formula, case, functional, remark, Mo character of the CBM [%], CBM spin splitting (minority − majority) [eV]
"ZnO:Mo (P63mc, [Mo] = 1.2×10²¹ cm⁻³, 2.78% of Zn sites)", "ordered doping, neutral 3m-symmetry centers, lattice parameters constrained to undoped r2SCAN values, excluding spin-orbit coupling", r2SCAN, not checked against measurements, 1.7, 0.029
β-Ga2O3 (C2/m) with substitutional Mo_Ga at a concentration of 3.2×10²¹ cm⁻³ (8.33% of Ga sites), "periodically repeated neutral dopants, site with 6 O neighbors, r2SCAN lattice constants of the pristine host, no SOC", r2SCAN, not checked against measurements, 3.0, 0.036